Calculated properties

HSE06 on r2SCAN+rVV10 geometries predicts that GaN (wurtzite), Mg content 6.25% and W content 2.08% of cation sites (no applied stress, one quasirandom Ga44Mg3WN48 supercell, lowest-energy route found for polarity inversion of 48 f.u., path unconstrained) (remark: not checked against measurements) has a barrier height for polarization switching of 97.6 meV per formula unit.
PBEsol (partly with r2SCAN force constants) + T-matrix and Boltzmann transport gives interstitial Co in β-silicon carbide (-1 charge state, 1 × 10²⁰ defects per cm³, excluding phonon scattering by free carriers) (remark: the same calculation in r2SCAN missed its lab check on dopants that give free carriers; the defect's scattering is probably a little low; may not be converged in the phonon mesh) a κ_L reduction at 300 K of 56 % and an added lattice thermal resistivity Δ(1/κ_L) at 300 K of 2.7 m K/kW.
DD-RSH-CAM predicts that substitutional Rh on the Ti site in PZT 50/50 (Pb2ZrTiO6) [R3m] (remark: the carriers may be the host's own; a charge may not be stable) has a ZPL for capture of a valence-band hole (initial charge state -2) of 3.31 eV, a d_FC (hole capture, initial charge state -2) of 1.37 eV, a mean phonon energy E_ph for capture of a hole by the -2 charge state of 67 meV, a classical NMP hole-capture barrier (initial charge state -2) of 0.69 eV, a peak photon energy emitted if hole capture by the -2 charge state is radiative of 1.95 eV and a FWHM at 300 K of the luminescence from hole capture by a centre of charge -2 of 0.77 eV.
r2SCAN+rVV10 on rescaled r2SCAN geometries gives fluorine trapped by the nitrogen vacancy in Ta4N3 [I4/mmm] (lowest-energy N site, F coordinated by 5 Ta and 4 N) (remark: not checked against measurements; includes the vacancy's move to another kind of site) an E_b of interstitial F to the vacancy (no ZPE, E_b > 0 for attraction) of 1.10 eV and a vacancy trap binding energy for the fluorine interstitial (attraction positive, r2SCAN ZPVE included) of 1.10 eV.
DD-r2SCAN gives the O vacancy neighboring substitutional Mg on the Hf site in HZO (HfZrO4) [Pc] (O position, neighbour shell 2 Hf + 1 Zr averaging 2.11 Å, spin moment 1 μB at q = -1, 0 μB at q = -2, metastable at q = -2) (remark: such values missed their lab check) a lattice relaxation energy in charge state -1, starting from the relaxed structure of charge state -2 of 0.98 eV, a Huang–Rhys factor on the q = -1 potential energy surface, starting from the q = -2 structure of 26, an energy of the effective phonon mode at charge -1, 1D configuration coordinate for the -1/-2 transition of 31 meV, a lattice relaxation energy in charge state -2, starting from the relaxed structure of charge state -1 of 0.87 eV, a Huang–Rhys factor on the q = -2 potential energy surface, starting from the q = -1 structure of 24 and an energy of the effective phonon mode at charge -2, 1D configuration coordinate for the -1/-2 transition of 29 meV.
rev-vdW-DF2 gives an ordered monolayer of the amine C8H19N (R-NH2 → RNH2*, R = octyl) on clean (10-10) facet of AlN (4.32 molecules per square nanometre, with 2 in the computational cell) (remark: protons moved, so the layer isn't quite the equation's product) a total number of gauche linkages in the tails of 0 per cell, an average number of bonds formed with the substrate of 1 per molecule and an average adsorbate–substrate bond length d(N–Al) of 1.83 angstrom.
r2SCAN gives rock salt Al0.67Sc0.33N with C on 4.17% of the anion sites and O on 4.17% of the anion sites (zero stress, one Al32Sc16C2N44O2 special quasirandom structure (SQS)) (remark: not checked against measurements) a lattice parameter a of 4.229 angstrom.
PBEsol predicts that the band of the antisymmetric Hf-O stretch of O bonded to two Hf (one mode per cell) at the reacting site after the step O-HfCl3* + H2O → O-HfCl2(OH)* + HCl (earlier: HfCl4 binds at O-H and loses Cl as HCl) on a-HfO2 (6.7 OH/nm²) (lateral cell size 1.2 nm²) (remark: not checked against measurements; one small patch, and a learned potential made the glass; the product may have lower forms) has an IR band intensity per simulation cell (electric field along the surface normal) of 20 km/mol.
r2SCAN+rVV10 gives rhodium (100) surface, bare before adsorption, with 7.0 × 10¹⁴ H atoms/cm² adsorbed (lateral cell area of 1.15 nm²) (remark: its electronic state is in doubt; this method missed its lab check on level shifts) a work function (WF) of 5.48 eV and a work-function difference, modified minus unmodified surface of 0.28 eV.
LAK on r2SCAN geometries predicts that R3m-phase InGaZnO4 doped on the Zn site at Y/(Y + Zn) = 11.1 at.% (1.4×10²¹ Y atoms/cm³) (crystalline, Ga and Zn in distinct layers, ordered neutral dopants, lattice constants fixed at pristine r2SCAN values, SOC neglected) (remark: not checked against measurements) has a computed intrinsic band gap of the host material of 1.981 eV.
HSE06-D3(BJ)//r2SCAN+rVV10 with a ωB97M-V cluster correction gives the etch step (*Si)SiF3 + Br(g) → *Si• + SiBrF3(g) (Br• breaking the last Si-Si back bond; once the site has reacted with 2 F2) on Si(111), with one F on each top Si atom (1.15 nm² cell) (remark: r2SCAN+rVV10 missed its lab check on barriers; an adsorbed atom starts beneath the surface; its electronic state is in doubt; semilocal DFT tends to lower or remove radicals' barriers; without the halogen atom's spin-orbit coupling) a transition-state energy vs. reactants at infinite separation of 0.39 eV.
HSE06 ΔSCF gives a Si atom (bonded to 1 O at 1.68 Å and 3 Si at 2.36 to 2.38 Å; 1.9 Å from the defect's centre; 2.6 Å into the Si from the interface) at a regular Si-Si bond with added Cl (charge 0; spin moment 1 μB; 1.0 Å into the Si from the interface) in a stack of SiO2 on Si(001) (model 2) (remark: atoms' shifts narrowly missed their lab check; one small model of the interface; the mean of any spin-split line; the named bond stays whole, and another breaks; the frozen core made Si's shifts 12% too large in test molecules) a defect-induced shift in the Si 2p binding energy of the same atom of 0.07 eV.
PBEsol on HSE06 geometries predicts that substitutional Y on the Hf site neighboring substitutional B on the Si site in hafnon (hafnium silicate) (charge -1, spin 1/2, about Cs symmetry, nucleus: Y with 8 O at 2.22 to 2.44 Å, part of the defect, 2.44 Å from the atom with the most spin) (remark: the isotropic part lacks core polarization) has an isotropic HFCC of ⁸⁹Y of -8.98 MHz and a ⁸⁹Y uniaxial hyperfine constant (A∥ − a_iso)/2 of -3.13 MHz.
rev-vdW-DF2//r2SCAN+rVV10 gives the reaction O(surface) + H2S(g) → S(surface) + H2O(g) on initially bare monoclinic WO3(001), after replacing 0.9 O per nm² by S (1.08 nm² cell) (remark: not checked against measurements) an average reaction energy from zero to this coverage of 0.08 eV.
HSE06 gives interstitial H near the HfO2/In-terminated InAs(001) interface (1.3 Å into the InAs from interface 1, the upper cation-terminated (001) face of InAs against HfO2, bonded to 1 O at charge +1, bonded to 1 O at charge -1) (remark: one site in one model; shallow levels aren't counted; its depth differs with its charge) a lowest-energy charge state over the entire InAs bandgap of 1 e.
PBEsol gives GaN (wurtzite), Ca content 4.17% and Sn content 4.17% of cation sites (zero stress, one Ga44Ca2Sn2N48 special quasirandom structure (SQS)) (remark: the same calculation in HSE06 missed its lab check) a computed energy band gap (counting any defect levels) of 1.56 eV.
PBE0-D3(BJ)/SMD//B3LYP-D4 gives solution-phase oxidation of the Si-Si linkage of SiH3-SiH3 (a molecular cluster representing silicon) by HO2⁻ in water (cluster-continuum, 1 added explicit waters, etchant at 1 M, stepwise oxidative path) (remark: this method missed its lab check; with so few waters the barrier may be far off) an activation free energy at 25 °C (largest rise from the reactants or any earlier minimum) of 29.8 kJ/mol and a log10(k_Eyring/s⁻¹) per bond at 25 °C with 1 mol/L etchant of 7.6.
B3LYP-D4/C-PCM gives the second intermediate in the aqueous cleavage of the Si-N bond of Si(OSiH3)2(NH2)-NHSiH3 (a cluster model of silicon oxynitride) by HO2⁻ (keeping its O-O bond) (3 further explicit waters, etchant at 1 mol/L, associative path; at this point: adduct) an interatomic distance r(Si-N) for the bond to the departing group of 2.007 angstrom.
HSE06 ΔSCF on r2SCAN geometries predicts that an In atom (neighbours O at 2.09, 2.13, 2.16 and 2.45 Å; H at 1.74 Å; nearest metal Zn at 3.29 Å; 1.74 Å from the defect) at interstitial H (charge -1; as H on metal; nearest metals In at 1.7 Å, Zn at 2.7 Å, Zn at 2.9 Å, Ga at 3.3 Å and Ga at 3.8 Å) in amorphous 2:3:1 indium-gallium-zinc oxide (remark: not checked against measurements; a learned potential made the glass; usually not the lowest form at this charge; includes a lasting rearrangement of the glass; without the cell's charged background, about 0.2 eV higher per unit of positive charge) has an In 3d core-level shift (CLS) from the mean In binding energy in the pristine film of -0.14 eV.
HSE06 ΔSCF on r2SCAN+rVV10 geometries gives a Cl atom (in Cl5W; bonded to W, and to Zr of the surface; one of 2 alike) of reacted WCl6 (split into Cl5W (on O and Zr) and Cl (on Zr)) on bare m-ZrO2(-111) surface (at a coverage of 0.75/nm²) (remark: not checked against measurements; other products may be lower; less sure, as electrons probably drifted into a level that the hole pulls down) a ΔBE(Cl 2p3/2) vs. Cl bonded to W in WCl6(g) of -1.21 eV.
transition-state theory on HSE06-D3(BJ)//r2SCAN+rVV10 with a CCSD(T) cluster correction predicts that the etch step (*Ge)SiH3 + HF(g) + H2O(g) → *GeH + H2O(g) + SiH3F(g) (HF breaking the last Si-Ge back bond, with H2O as the proton's relay) on H/Ge(111) at a coverage of one H on every top-layer Ge atom (periodic slab with a lateral area of 1.25 nm²) (remark: r2SCAN+rVV10 missed its lab check on barriers) has a decadic logarithm of the barrier-crossing rate constant in s⁻¹ from the adsorbed state at 25 °C of -9.9, a decadic logarithm of the barrier-crossing rate constant in s⁻¹ from the adsorbed state at 250 °C of -1.5 and a decadic logarithm of the barrier-crossing rate constant in s⁻¹ from the adsorbed state at 600 °C of 2.9.
HSE06 on r2SCAN geometries predicts that an In atom (bonded to 5 O; 2.56 Å from the defect) at an O vacancy (charge 0; the missing O was bonded to 2 In, 1 Ga and 1 Zn; nearest metals Ga at 1.5 Å, In at 2.1 Å, In at 2.6 Å, Zn at 2.9 Å and Zn at 3.0 Å) in amorphous In-Ga-Zn oxide (In:Ga:Zn = 3:2:1) (remark: such values missed their lab check, which had only other elements; a learned potential made the glass; the sign means little, as η is near 1) has a ¹¹⁵In nuclear quadrupole coupling constant (C_Q) of -343 MHz.
r2SCAN-D4//ωB97X-D3(BJ) gives W(CH3O)Br4 + CH3OH → W(CH3O)2Br3 + HBr (gas-phase protonolysis) (remark: the same calculation in ωB97M-V missed its lab check on activation energies; strong spin-orbit coupling is left out) a ΔH‡ (298 K, doublet path, vs. separated reactants) of -30.6 kJ/mol.
DD-PBE0 on HSE06 geometries gives substitutional Re on the Ga site in IGZO (InGaZnO4) [P2/m] (Ga and Zn ordered in rows, charge +2, spin 1, about Cs symmetry, nucleus: Ga with 4 O at 1.85 to 1.91 Å, 3.26 Å from the atom with the most spin) a ⁶⁹Ga quadrupole coupling constant of 11.6 MHz and a N↑ − N↓ in the atom's Voronoi cell of 0.008 electrons.
r2SCAN+rVV10 gives the reaction O-H* + ZnEt2 → O-ZnEt* + C2H6 (first ligand exchange) on hydroxylated α-Al2O3(0001), with 5.1 terminal OH and 5.1 bridging OH per nm² (periodic cell with a 1.37 nm² cross section) a zero-point energy correction to the activation barrier from the adsorbed state of -0.10 eV, a zero-point energy of the transition state relative to that of the isolated reactants of -0.08 eV, a zero-point vibrational energy (ZPVE) correction to the adsorption energy prior to reaction of 0.03 eV and a ΔZPVE from isolated reactants to isolated products of 0.02 eV.
HSE06 predicts that an N vacancy with added 2 H near the interface of Al2SiO5 on GaN(0001) (1.5 Å into the GaN from interface 1, the Ga face, (0001), of GaN against Al2SiO5) (remark: one site in one model; the passivant doesn't stay bonded at the defect; the defect moves or rebonds away from this site) has a total spin moment in charge state +4 of 1 μ_B and a largest atomic Hirshfeld spin population, on Ga, charge state +4 of 0.45 μ_B.
harmonic transition-state theory on RPBE//rev-vdW-DF2 gives Ni(PF3)4_ads → Ni(PF3)3_ads + PF3_ads on the Ni/Si-terminated (111) face of NiSi (areal density of preadsorbed Si = 2.6 nm⁻²) (simulation cell of 1.54 nm² in the surface plane) (remark: may be too fast, as any rise to the separated fragments isn't counted) a log10 of the reactive sticking coefficient at 300 °C of -18.4.
rev-vdW-DF2 predicts that CH3CH2CH2* → CH3CHCH2* + H* on Hf/N-terminated HfN(100) has a C-H bond length in the transition state (breaking bond) of 1.86 angstrom, a TS imaginary mode frequency with a frozen slab (absolute value) of 518 cm-1, a total net Bader charge of the adsorbed species in the TS geometry of -0.63 e and a ZPE correction to the forward barrier of -0.15 eV.
r2SCAN+rVV10 with HSE06 band edges predicts that substitutional Pt on the Cd site in wurtzite cadmium selenide [P63mc] (remark: spin-orbit coupling matters here, and is left out; less sure for a partly filled d or f shell) has an ε(+1/0) − E_v of 0.63 eV, an E_c − ε(+1/0) of 0.95 eV, an ε(0/−1) − E_v of 1.44 eV and an E_c − ε(0/−1) of 0.15 eV.
r2SCAN predicts that an In atom (bonded to 5 O; 3.22 Å from the defect) at two interstitial H from a split H2 (charge 0; as one H on metal and a hydroxyl; the metals nearest to either H are Zn at 1.6 Å, Zn at 2.4 Å, In at 2.5 Å, Zn at 2.6 Å and In at 2.7 Å) in In-Zn-O in the amorphous phase (In:Zn at. ratio 2:1) (remark: not checked against measurements; a learned potential made the glass; with the core hole its sign may differ) has an initial-state In 1s core-level binding energy shift relative to the In average in the defect-free film of 0.03 eV and an In 1s binding energy shift without final-state effects, relative to the same atom in the absence of the defect of -0.06 eV.
HISS predicts that a C dangling bond with three Si back-bonds and added SH near the SiO2 interface on the polar faces of 4H-SiC (depth 1.0 Å in the 4H-SiC, SiO2 on C-face (000-1), interface 2) (remark: one site in one model; a lower structure may be missing; a nearby site is lower; a lower state of another sort isn't counted; its depth differs with its charge; the same calculation in HSE06 missed its lab check) has a (+1/0) charge transition level above the VBM of 4H-SiC of 0.39 eV.
optB88-vdW//rev-vdW-DF2 predicts that the reaction Ru(CH2CHCH2)2(cod)* → Ru(CH2CHCH2)2* + cod* on Ru(0001) precovered with 1.9 CH2CHCH2 per nm² (1.59 nm² cell, cod: 1,5-cyclooctadiene) (remark: the same calculation in rev-vdW-DF2 missed its lab check on clean surfaces' barriers; DFT didn't follow the whole path; the saddle is mainly another motion than the bond's breaking; the clean surface's value is doubtful) has an E_TS(covered) − E_TS(clean), both relative to the gas phase of 0.64 eV.